DFT results

According to transition-state theory on rev-vdW-DF2//r²SCAN+rVV10 (no better than guessing on published processes), the initial uptake of Mo(C6H6)2 after the inhibitor (dimethylamino)trimethylsilane (100 Pa; a layer with a one-molecule gap in each cell wherever it stays) on adsorbate-free Mo(110) against non-crystalline Si₃N₄ with 4.3 NH₂ and 4.3 NH per square nanometre (precursor at 10 Pa) (remark: this method missed its lab check on sticking probabilities; first steps on ideal surfaces, not a film's selectivity; one patch of a glass that a learned potential made; the limits are for a further step that takes 1 s or no time; the slab has a lower form; this approach missed its lab check on selectivity; uptake on Mo(110) may be too high; uptake on Si3N4 may be too low) has a lower bound on log10(r_uptake on Mo(110) / r_uptake on Si₃N₄) at 150 °C of 18.0, a lower bound on log10(r_uptake on Mo(110) / r_uptake on Si₃N₄) at 250 °C of 15.6, a lower bound on log10(r_uptake on Mo(110) / r_uptake on Si₃N₄) at 350 °C of 13.9, an orders of magnitude by which uptake on Mo(110) is faster than on Si₃N₄ at 150 °C, upper limit of 21.6, an orders of magnitude by which uptake on Mo(110) is faster than on Si₃N₄ at 250 °C, upper limit of 18.3 and an orders of magnitude by which uptake on Mo(110) is faster than on Si₃N₄ at 350 °C, upper limit of 16.0.